Simulation summary

We ran r2SCAN+rVV10 on a ruthenium interstitial defect in Bi$_3$SbTe$_6$ (#166) (atomically ordered alloy) and found that its d$_{NN}$(Ru–Te) at q = +2 is 2.75 Å, its d$_{NN}$(Ru–Te) at q = +1 is 2.77 Å, its d$_{NN}$(Ru–Sb) at q = 0 is 2.76 Å and its d$_{NN}$(Ru–Sb) at q = -2 is 2.46 Å.